Simulation summary

NiO2 in R-3m, started as C2/m by vdW-DF2 => ΔE relative to I4/m -47.15 meV/atom